DFT results

Calculations on the (010) face of orthorhombic ZrPtSi (Pnma) (3.9 Å thin film) with SCAN (remark: doubtful: it includes the strain energy of another functional's geometry) yield a surface energy σ of 2.34 J m⁻².
With DFT-PBE, we obtain for the (001) surface of Ta2NbGe6 (C222) (6.8 Å film) a surface energy σ of 1.81 J m⁻².
Calculations on the (100) face of orthorhombic YVAs4 (Pmn21) (7.1 Å thin film) with PET-OMat-S (machine-learned potential) yield a surface energy σ of 0.64 J m⁻².
Calculations on the (100) face of rutile tin(IV) oxide (4.8 Å thin film) with PW91 (remark: doubtful: it includes the strain energy of another functional's geometry) yield a surface energy σ of 1.07 J m⁻².
Calculations on the (010) face of monoclinic ordered Ge0.5Si0.5O2 (P21/c) (4.3 Å thin film) with DFT-PBEsol yield a surface energy σ of 1.09 J m⁻².
With SevenNet-l3i5 (machine-learned potential), we obtain for the (100) face of orthorhombic Ni2InBi (Pmn21) (4.0 Å thin film) a surface energy σ of 0.43 J m⁻².
Calculations on the (0001) face of hexagonal Zr3Al (P63/mmc) (7.5 Å thin film) with WC (remark: doubtful: it includes the strain energy of another functional's geometry) yield a surface energy σ of 1.87 J m⁻².
Calculations on the (110) face of orthorhombic CoPd2Ni (Pmmm) (4.3 Å thin film) with DFT-r2SCAN (remark: doubtful: it includes the strain energy of another functional's geometry) yield a surface energy σ of 1.65 J m⁻².
Calculations on the (110) face of CsCl-type MnRh (12.5 Å thin film) with DFT (LDA) yield a surface energy σ of 2.43 J m⁻².
With DFT (LDA), we obtain for the (001) face of rock-salt zirconium(III) nitride (13.8 Å thin film) a surface energy σ of 1.79 J m⁻².
Calculations on the (11-20) surface of MoP (P-6m2) (8.0 Å film) with DFT-PBE (remark: doubtful: it includes the strain energy of another functional's geometry) yield a surface energy σ of 2.43 J m⁻².
With DFT-PBE, we obtain for the (10-10) face of wurtzite cadmium(II) telluride (7.9 Å thin film) (remark: doubtful: it includes the strain energy of another functional's geometry) a surface energy σ of 0.17 J m⁻².